{"compound": "ScAg", "system": "(110) film, about 10 Å thick, with La for the outermost Sc", "method": "PBEsol", "average nearest-neighbor distance ⟨dNN⟩ [angstrom]": 2.911, "vertical distance between the top and bottom atoms [angstrom]": 8.376, "distance from a substituted site to the nearest host atom in the film [angstrom]": 3.050}
{"compound": "Bi2Sb2SeTe5", "space_group": "P2/m", "method": "PET-OMAD-S+D3(BJ) (machine-learned potential)", "E_form [eV per atom]": -0.2}